First-principles data

Compound; Symmetry; Theory; Remark; Energy relative to the composition-weighted average of Ti4Mn3Pd and Ti4Fe3Pd in their P4/mmm forms [meV atom⁻¹]
Ti4Mn2FePd; I-4m2; BEEF-vdW; doubtful: it includes the strain energy of another functional's geometry; -21.96